{"compound": "CaCuGa4", "space_group": "Cmcm", "system": "element: Ga", "method": "r²SCAN, harmonic", "single-axis r.m.s. atomic displacement √⟨u²⟩ of Ga at T = 298 K (r2SCAN meta-GGA) [Å]": 0.112}